Calculated properties

[PBEsol] ordered Cs0.5Rb0.5Ga3 (Cm), +3.6% [010]/[100] shear strain: computed smallest direct gap = 0.474 eV
[HSE06+D3(BJ)] AlIn3PAs3 (Pm): computed smallest direct gap = 0.985 eV